First-principles data

r2SCAN+rVV10 run on amorphous HfO2 slab bearing 6.7 OH per square nanometer of surface, band of the bend of OH bonded to two Hf (the 2nd highest in wavenumber of 7 such; one mode per cell) at the reacting site after the step O-HfCl3* + H2O → O-HfCl2(OH)* + HCl (earlier: HfCl4 binds at O-H and loses Cl as HCl), 1.2 nm² cell (remark: such values missed their lab check in r2SCAN+rVV10; one small patch, and a learned potential made the glass; the product may have lower forms) finished: harmonic vibrational frequency = 933 1/cm, ν̃_harm with H replaced by ²H = 672 1/cm
PBEsol run on NH2/NH-terminated β-Si3N4(0001) (6.0 NH2 nm⁻², 6.0 NH nm⁻²), band of the antisymmetric N-H stretch of hydrogen-bonded NH2 bonded to Si (mixed with the antisymmetric N-H stretch of weakly hydrogen-bonded NH2 bonded to Si; one mode per cell) at the reacting site after the step Ru(dmbd)(CO)3 → Ru(dmbd)(CO)2* + CO (dmbd = 2,3-dimethylbutadiene), 1.5 nm² cell (remark: such values missed their lab check in r2SCAN+rVV10; the product may have lower forms) finished: harmonic vibrational frequency = 3498 1/cm
r2SCAN+rVV10 run on SiO2(101) (α-cristobalite, 4.9 single silanols/nm²), band of the antisymmetric Hf-Cl stretch of Cl bonded to Hf (one mode per cell) at the reacting site before the step O-HfCl3* + iPrOH → O-HfCl2(OiPr)* + HCl (earlier: HfCl4 binds at O-H and loses Cl as HCl), 1.6 nm² cell (remark: such values missed their lab check in r2SCAN+rVV10; less sure, as it couples to atoms that were held) finished: harmonic vibrational frequency = 356 1/cm, ν̃_harm with H replaced by ²H = 353 1/cm
r2SCAN run on α-gallium nitride, interstitial Be adjacent to a Mg substitutional on Ga (Be(i)–Mg(Ga)), charge +1, Cs symmetry, local vibrational mode: the 3rd highest of 8, mostly of atoms other than the defect's Be, in a phonon gap (remark: its lab check passed, but had no case like this) finished: harmonic frequency = 510 1/cm
rev-vdW-DF2 run on Si(110) with adsorbed H covering the rest of the surface, band of the bend of SiH bonded to three Si (the lower in wavenumber of 2 such; one mode per cell) at the reacting site after the step Si2H6(g) → SiH3* + SiH3* (at two bonded surface atoms (bare Si and bare Ge)), 1.3 nm² cell (remark: the product may have lower forms) finished: harmonic vibrational frequency = 588 1/cm
RPBE at r2SCAN's lattice run on 4H-silicon carbide in No. 186, B substitutional on Si adjacent to a B substitutional on Si (B(Si)–B(Si)), 4H polytype, charge 0, C1 symmetry, local vibrational mode: the 2nd highest of 4, mostly of atoms other than the defect's B and B, in a phonon gap (remark: its lab check passed, but had no case like this) finished: harmonic frequency = 715 1/cm
r2SCAN+rVV10 run on amorphous InGaZnO4 slab bearing 6.9 OH per square nanometer of surface, band of the twist of SiH2 bonded to two O (mixed with the bend of OH bonded to two Zn; one mode per cell) at the reacting site after the step O-H* + O-SiH3* → (O)2SiH2* + H2 (earlier: SiH3(NiPr2) binds at O-H and loses NiPr2 as HNiPr2), 1.2 nm² cell (remark: such values missed their lab check in r2SCAN+rVV10; one small patch, and a learned potential made the glass; the product may have lower forms) finished: harmonic vibrational frequency = 747 1/cm, ν̃_harm with H replaced by ²H = 547 1/cm
PBEsol run on hydroxylated α-Al2O3(0001) surface with 15.3 bridging OH groups per nm², band of the O-H stretch of weakly hydrogen-bonded OH bonded to two Al (the lower in wavenumber of 2 such; one mode per cell) at the reacting site after the step O-SiMe3* + Al2Me6 → O-Al2Me5* + SiMe4 (earlier: SiMe3(NMe2) binds at O-H and loses NMe2 as HNMe2), 1.4 nm² cell (remark: such values missed their lab check in r2SCAN+rVV10; the product may have lower forms) finished: harmonic vibrational frequency = 3637 1/cm
r2SCAN run on cubic yttrium oxide, N substitutional on O adjacent to a Hf substitutional on Y (N(O)–Hf(Y)), charge 0, C1 symmetry, local vibrational mode: the only one (remark: its lab check passed, but had no case like this) finished: harmonic frequency = 707 1/cm, harmonic wavenumber after ¹⁴N → ¹⁵N isotopic substitution at the defect N atom = 690 1/cm
r2SCAN+rVV10 run on bare MgO(100) surface, band of the rock of CH3 bonded to Mg and Si (mixed with the rock of CH3 bonded to Si; the higher in wavenumber of 2 such; one mode per cell) at the reacting site after the step SiMe3(NMe2) → SiMe3* + NMe2*, 1.4 nm² cell (remark: such values missed their lab check in r2SCAN+rVV10; the product may have lower forms) finished: harmonic vibrational frequency = 860 1/cm, ν̃_harm with H replaced by ²H = 750 1/cm
PBEsol run on pristine W(110) slab, band of the antisymmetric C-H stretch of CH3 bonded to N (mixed with the C-H stretch of CH3 bonded to Si and W; 2 modes per cell) at the reacting site after the step SiMe3(NMe2) → SiMe3* + NMe2*, 1.1 nm² cell (remark: such values missed their lab check in r2SCAN+rVV10; the product may have lower forms) finished: intensity-weighted band centre (harmonic) = 2960 1/cm
r2SCAN+rVV10 run on germanium (100)-(2×1) surface with one OH group and one hydrogen atom per dimer and the groups lined up on one side of the row, band of the O-H stretch of weakly hydrogen-bonded OH bonded to Ge (one mode per cell) at the reacting site after the step O-H* + HfCl4 → O-HfCl3* + HCl, 1.3 nm² cell (remark: the product may have lower forms) finished: harmonic vibrational frequency = 3702 1/cm, ν̃_harm with H replaced by ²H = 2695 1/cm
r2SCAN+rVV10 run on pristine Ru(0001) slab, band of the antisymmetric deformation of CH3 bonded to C (4 modes per cell) at the reacting site before the step ZnEt* → Zn* + Et* (earlier: ZnEt2 dissociates at its bond to Et), 1.0 nm² cell (remark: such values missed their lab check in r2SCAN+rVV10) finished: intensity-weighted band centre (harmonic) = 1465 1/cm, ν̃_harm with H replaced by ²H = 1057 1/cm
PBEsol run on pristine Cu(100) slab, band of the skeletal bend at N bonded to two C and two Cu (mixed with the rock of CH3 bonded to N; symmetric Cu-N stretch of N bonded to two C and two Cu; one mode per cell) at the reacting site after the step SiMe3(NMe2) → SiMe3* + NMe2*, 1.0 nm² cell (remark: such values missed their lab check in r2SCAN+rVV10; the product may have lower forms) finished: harmonic vibrational frequency = 468 1/cm
r2SCAN+rVV10 run on pristine Mo(110) slab, band of the wag of NH2 bonded to Mo and N (one mode per cell) at the reacting site after the step N2H4 → NHNH2* + H* (N2H4 dissociates at a bond to H), 1.1 nm² cell (remark: such values missed their lab check in r2SCAN+rVV10; the product may have lower forms) finished: harmonic vibrational frequency = 1078 1/cm, ν̃_harm with H replaced by ²H = 791 1/cm
r2SCAN run on hexagonal La2O3 in P-3m1, Ge on La's site next to interstitial H, charge +2, C1 symmetry, further mode above the host's phonon bands: the highest of 4, largest on an O with 1 Ge, 3 La and 3 O as neighbours finished: harmonic frequency = 729 1/cm